Calculated properties

DFT-LDA predicts that orthorhombic TaRhCoPt [No. 47] (uniaxial ε_[001] = +1%, ε_⊥ = 0) has a net magnetization of 0.08 μB per atom.

DFT (PBEsol) predicts that Mn4Ru8SbAs3 [Pm-3m] (-0.75% uniaxial strain along [001]) has a net magnetization of 0.99 μB per atom.

r2SCAN meta-GGA gives tetragonal Mn3FePt2 [No. 123] a net magnetization of 2.45 μB per atom.

r2SCAN meta-GGA gives tetragonal MgAg2MoSe4 [No. 82] (remark: not the ground state) a net magnetization of 0.25 μB per atom.

r2SCAN meta-GGA predicts that triclinic FeRh2Se4 [No. 2] has a net magnetization of 0.00 μB per atom.

TASK predicts that tetragonal NaLi2CrO4 [No. 121] (pressurized to 7.5 GPa) has a net magnetization of 0.12 μB per atom.

vdW-DF-C09 predicts that trigonal V2Sn3S3Se7 [No. 156] (fixed V2Pt3S3Se7 cell) has a net magnetization of 0.16 μB per atom.

r2SCAN meta-GGA gives orthorhombic Fe2CoNiB4 [No. 38] (+1% (010) biaxial strain, out-of-plane dimension fixed) a net magnetization of 0.24 μB per atom.